According to r2SCAN meta-GGA, FeCo2NiB4 (Pm, No. 6) has a unit-cell parameter a of 3.897 Å, a lattice parameter b of 3.049 Å and a unit-cell edge length c of 5.138 Å.